Crystal & Space group & Functional & Result \\
\hline
Ca2FeO3Br & P4/nmm & r²SCAN+U+rVV10 & average Bader charge of Ca 1.58 e; average Bader charge of Fe 1.81 e; average Bader charge of O -1.40 e; average Bader charge of Br -0.78 e \\
silver aluminum selenide & R-3m & r2SCAN & average Bader charge of Ag 0.28 e; average Bader charge of Al 2.25 e; average Bader charge of Se -1.26 e \\
SrIrAl4 & Cmcm & r2SCAN & average Bader charge of Sr 1.26 e; average Bader charge of Ir -4.42 e; average Bader charge of Al 0.79 e \\
LaNiIrSnP & P4/nmm & r2SCAN & average Bader charge of La 1.59 e; average Bader charge of Ni -0.12 e; average Bader charge of Ir -1.01 e; average Bader charge of Sn 0.25 e; average Bader charge of P -0.71 e \\
TlInCl4 & I41/amd & r²SCAN+rVV10 & average Bader charge of Tl 0.80 e; average Bader charge of In 1.68 e; average Bader charge of Cl -0.62 e \\
Zr3Pd7 & C2/m & r2SCAN & average Bader charge of Zr 1.72 e; average Bader charge of Pd -0.74 e \\
Fr3Ag2Br7 & I4/mmm & r²SCAN+rVV10 & average Bader charge of Fr 0.86 e; average Bader charge of Ag 0.65 e; average Bader charge of Br -0.55 e \\
La3Au4Ge4 & C2/m & r2SCAN & average Bader charge of La 1.63 e; average Bader charge of Au -0.93 e; average Bader charge of Ge -0.29 e \\
sillimanite (Al2SiO5) & Pnma & r2SCAN & average Bader charge of Al 2.59 e; average Bader charge of Si 3.33 e; average Bader charge of O -1.70 e \\
NbVCu2Si4 & P4mm & r2SCAN & average Bader charge of Nb 0.94 e; average Bader charge of V 0.91 e; average Bader charge of Cu -0.22 e; average Bader charge of Si -0.35 e \\
NiSnF4 & C2 & r²SCAN+U+rVV10 & average Bader charge of Ni 1.51 e; average Bader charge of Sn 1.60 e; average Bader charge of F -0.78 e \\
AgZn4Al7 & P-3m1 & r2SCAN & average Bader charge of Ag -0.65 e; average Bader charge of Zn -0.46 e; average Bader charge of Al 0.36 e \\
V2Rh3Zn & P4/mmm & r2SCAN & average Bader charge of V 1.16 e; average Bader charge of Rh -0.89 e; average Bader charge of Zn 0.36 e \\
TlGaHfBr6 & P-31c & r²SCAN+rVV10 & average Bader charge of Tl 0.73 e; average Bader charge of Ga 0.71 e; average Bader charge of Hf 2.30 e; average Bader charge of Br -0.62 e \\
BaCdGaF7 & C2/c & r2SCAN & average Bader charge of Ba 1.77 e; average Bader charge of Cd 1.53 e; average Bader charge of Ga 2.19 e; average Bader charge of F -0.78 e \\
C16H15ClN4O2 & P-1 & r²SCAN+rVV10 & average Bader charge of C 0.42 e; average Bader charge of H 0.07 e; average Bader charge of O -1.23 e; average Bader charge of N -1.27 e; average Bader charge of Cl -0.26 e \\
TlBi3O4Br2 & Amm2 & r2SCAN & average Bader charge of Tl 0.72 e; average Bader charge of Bi 1.87 e; average Bader charge of O -1.23 e; average Bader charge of Br -0.71 e \\
Y3AuZn8 & R3m & r2SCAN & average Bader charge of Y 1.52 e; average Bader charge of Au -0.97 e; average Bader charge of Zn -0.45 e \\
Sb3Se4 & C2/m & r²SCAN+rVV10 & average Bader charge of Sb 0.85 e; average Bader charge of Se -0.64 e \\
KCuMnTe3 & P21/m & r²SCAN+rVV10 & average Bader charge of K 0.79 e; average Bader charge of Cu 0.19 e; average Bader charge of Mn 0.94 e; average Bader charge of Te -0.64 e \\
C8H8CuN2O6 & P21/c & r²SCAN+rVV10 & average Bader charge of N -1.33 e; average Bader charge of H 0.26 e; average Bader charge of Cu 1.29 e; average Bader charge of C 0.83 e; average Bader charge of O -1.22 e \\
InGaBi & I4mm & r²SCAN+rVV10 & average Bader charge of In 0.15 e; average Bader charge of Ga -0.04 e; average Bader charge of Bi -0.11 e \\
SrPd2In2 & P4/nmm & r2SCAN & average Bader charge of Sr 1.44 e; average Bader charge of Pd -0.95 e; average Bader charge of In 0.23 e \\
Li6PS5I & Cc & r2SCAN & average Bader charge of Li 0.89 e; average Bader charge of P 1.60 e; average Bader charge of S -1.21 e; average Bader charge of I -0.89 e \\